| compound | symmetry | system | method | remark | result |
|---|---|---|---|---|---|
| SrMg2Zn2 | #139 | - | DFT (PBEsol) | without LO-TO splitting | highest Γ-point phonon frequency 243 cm⁻¹ |
| WMo2Se6 | - | two-dimensional structure | DFT (PBEsol) | - | electron affinity 3.71 eV |
| ScNi6Si6 | #191 | - | SevenNet-0 (machine-learned potential) | - | E_f -0.59 eV/atom |
| gamma-MoC | P-6m2 | Al substituting for Mo, 1 in 18 | PET-MAD-S 1.6 (machine-learned potential) | - | substitutional energy 1.67 eV |